Calculated properties

Calculations on ordered MgTe0.5S0.5 [I-42d] with DFT (r2SCAN) yield a V/N of 28 Å^3/atom.
Calculations on SnGe2S3 [Pnma] with r2SCAN+rVV10 yield a formation energy per atom of -0.4 eV/atom.
With DFT (r2SCAN), we obtain for ordered Zr0.5Ti0.5CuGe0.5Si0.5 [I4mm] a mean formation energy of a set of vacancies of 2.24 eV.
With hybrid DFT (HSE06), we obtain for gadolinium orthogallate [Pnma] a site magnetic moment (max.) of 6.87 μB, a μ_0M_s of 0.00 T and an energy of the lowest non-ferromagnetic order relative to the ferromagnetic state of -1 meV per magnetic atom.
With DFT (LDA), we obtain for TaNb3Ir5Ga [P2/m] a bulk modulus of 288 GPa.
Calculations on Li4NiSn4O12 [P21] with DFT (r2SCAN) yield a formation energy per atom of -1.8 eV/atom.
With DFT (r2SCAN), we obtain for Sc3Zr3Ni2 [Cm] a V/N of 20 Å^3/atom.
With HSE06+D3, we obtain for In(NO3)(OH)F [C2/m] a V/N of 14 Å^3/atom.
With DFT (r2SCAN), we obtain for Cu2MgAl3PS5 [P-4] a total magnetic moment per atom of 0.0 μ_B/atom.
With DFT (r2SCAN), we obtain for NiSiP [F-43m] a V/N of 14 Å^3/atom.
Calculations on NaCl-type scandium monoxide with DFT (r2SCAN) yield a formation energy per atom of -3.1 eV/atom.
Calculations on the (110) face of La2Sb [I4/mmm] with r2SCAN+rVV10 yield a WF of 2.9 eV.
Calculations on carbon [Fd-3m] with r2SCAN+rVV10 yield a total magnetic moment per atom of 0.0 μ_B/atom.
Calculations on the (0001) face of AlSiNTe2 [P3m1] with r2SCAN+rVV10 (remark: may be polar) yield a surface energy per unit area of 0.2 J/m^2.
With DFT (r2SCAN), we obtain for KPbBiTeO6 [P21] a formation energy per atom of -1.4 eV/atom.
Calculations on La3AgSnS7 [P63] with DFT (r2SCAN) yield a formation energy per atom of -1.8 eV/atom.